First-principles data

crystal & space group & case & method & remark & isotropic hyperfine parameter A$_{iso}$ of ¹⁴N [MHz] & b(¹⁴N) in A∥ = a + 2b [MHz] & ¹⁴N NQCC [MHz] & net unpaired spin inside the atomic Voronoi polyhedron [electrons] \\
\hline
beta-Si3N4 & P63/m & As on N's site, charge +1, spin 1/2, on the N site with 3 Si at a mean 1.73 Å, about C3h symmetry, nucleus: N with 3 Si at 1.77 Å, 2.79 Å from the atom with the most spin, mean of 2 alike & DD-PBE0 on HSE06 geometries & this charge is never the stable one & 19.3 & 6.05 & -1.84 & 0.118 \\